Computed values

According to RPBE, Mn substituting for Al at the Σ3 (111)[1-10] symmetric tilt grain boundary in CsCl-type NiAl (one solute atom per 0.57 nm²) (remark: not checked against measurements) has an E$_{seg}$ at the most stable segregation site, relative to a substitutional site in bulk NiAl (negative if bound) of -0.06 eV.